DFT results

GeIrSe in No. 14 | r²SCAN+rVV10 | cell volume per atom 17.9 Å3/atom
Sr2Ir2O7 in No. 227 | time-dependent r²SCAN | energy of the dominant peak in the electron energy-loss spectrum from time-dependent DFT 32.7 eV
Ga8Te7Se5 in No. 1 | evGW0 | computed energy gap 2.46 eV
NaAlCr4O8 in F-43m | r²SCAN+U | net magnetization 0.00 μB/atom
LaBiMgSiO6 in P21 | r²SCAN | net magnetization 0.00 μB/atom
CaPt3O6 in No. 71 | r²SCAN | κL along a at 300 K (BTE, r2SCAN) 11.39 W/m-K | κL along b at 300 K (r2SCAN, phonon BTE) 9.94 W/m-K | lattice contribution to the c-axis thermal conductivity at 300 K from Boltzmann transport theory at the r2SCAN level 12.74 W/m-K | r2SCAN BTE mean free path Λ50 at 50% thermal conductivity accumulation at 300 K 66.9 nm | κL (avg., isotopically pure, 300 K, r2SCAN-BTE) 11.43 W/m-K | 4ph scattering rate Γ_4ph normalised by the total rate for heat-carrying modes at 300 K (BTE with r2SCAN force constants) 7.9 %
AcCoO3 in Pm-3m | r²SCAN | crystal density 9.06 g cm⁻³ | energy above the lowest-energy combination of other phases 22 meV/atom | cohesion energy 5.85 eV per atom
Li3Ag2F4 in P-3m1 | r²SCAN | formation energy per atom -2.39 eV per atom